Computed values

DFT (PBEsol) run on (110) orthorhombic GdRhSi surface (Pnma), film 7.3 angstroms in thickness finished: specific surface energy = 1.90 J/m^2
r²SCAN+D3(BJ)-ATM run on (110) tetragonal ordered Sr₂.₅Ca₀.₅Zn₂ surface (P4/mmm), film 10.9 angstroms in thickness finished: specific surface energy = 0.64 J/m^2
HSE12s run on (110) tetragonal Au₂AgZn surface (P4/mmm), film 4.2 angstroms in thickness (remark: doubtful: it includes the strain energy of another functional's geometry) finished: specific surface energy = 0.82 J/m^2
DFT-LDA run on (010) orthorhombic Ga₃NAsSb surface (Imm2), film 9.8 angstroms in thickness (remark: doubtful: it includes the strain energy of another functional's geometry) finished: specific surface energy = 0.43 J/m^2
HSE06 hybrid DFT run on (100) tetragonal TiAlN surface (I4̄m2), film 6.2 angstroms in thickness (remark: doubtful: it includes the strain energy of another functional's geometry) finished: specific surface energy = 1.13 J/m^2
DFT-LDA run on (100) monoclinic WSnF₅ surface (C2/c), film 8.4 angstroms in thickness (remark: doubtful: it includes the strain energy of another functional's geometry) finished: specific surface energy = 0.01 J/m^2
PET-OMat-S (machine-learned potential) run on (010) monoclinic InAl₂P₂As surface (Cm), film 10.0 angstroms in thickness finished: specific surface energy = 0.72 J/m^2
r²SCAN+SOC run on (100) tetragonal TiAgAl₂ surface (I4̄m2), film 3.9 angstroms in thickness finished: specific surface energy = 1.71 J/m^2
LDA (VWN) run on (110) tetragonal HfPd₂Au surface (P4/mmm), film 12.1 angstroms in thickness (remark: doubtful: it includes the strain energy of another functional's geometry) finished: specific surface energy = 1.61 J/m^2
DFT (PBEsol) run on (101̄0) hexagonal HfPdSi surface (P6̄2m), film 7.6 angstroms in thickness finished: specific surface energy = 2.18 J/m^2
BEEF-vdW run on (010) orthorhombic CaPtAl surface (Pbcm), film 15.1 angstroms in thickness (remark: doubtful: it includes the strain energy of another functional's geometry) finished: specific surface energy = 1.19 J/m^2
r2SCAN meta-GGA run on (100) tetragonal PtSi surface (I4/mcm), film 8.2 angstroms in thickness finished: specific surface energy = 1.29 J/m^2
r2SCAN meta-GGA run on B4NP2As (Cm), (010) surface, 4.6 Å film finished: specific surface energy = 1.07 J/m^2
r2SCAN meta-GGA run on (110) orthorhombic Ca₃FeN₃ surface (Cmcm), film 12.8 angstroms in thickness finished: specific surface energy = 1.50 J/m^2
MACE-MPA-0 (machine-learned potential) run on Mn2FeGa (Fm-3m), (110) surface, 6.1 Å film finished: specific surface energy = 1.84 J/m^2
PET-OMAD-S (machine-learned potential) run on (110) cubic TiMo₃ surface (Fm3̄m), film 8.8 angstroms in thickness finished: specific surface energy = 2.74 J/m^2
r2SCAN meta-GGA run on (110) tetragonal CrMnAl₂ surface (P4mm), film 6.1 angstroms in thickness finished: specific surface energy = 1.95 J/m^2
SevenNet-l3i5 (machine-learned potential) run on YC (C2/m), (010) surface, 5.2 Å film finished: specific surface energy = 0.92 J/m^2
PET-MAD-S 1.6 (machine-learned potential) run on (001) monoclinic SrCu₂In₅ surface (C2/m), film 4.0 angstroms in thickness finished: specific surface energy = 0.82 J/m^2
DFT (PBEsol) run on WGe2 (Pnma), (100) surface, 12.7 Å film finished: specific surface energy = 2.05 J/m^2
DFT (PBEsol) run on BaMgS2 (Pmmn), (100) surface, 12.5 Å film finished: specific surface energy = 0.63 J/m^2
r2SCAN meta-GGA run on (001) orthorhombic Ir₂Rh surface (Immm), film 4.0 angstroms in thickness finished: specific surface energy = 3.22 J/m^2
HSE06 hybrid DFT run on RbSnCl3 (P21/m), (100) surface, 22.0 Å film finished: specific surface energy = 0.09 J/m^2
r2SCAN meta-GGA run on (100) tetragonal Ca₄FeO₅ surface (I4/m), film 7.3 angstroms in thickness (remark: doubtful: the reference from which the result counts may be unsound) finished: specific surface energy = 0.94 J/m^2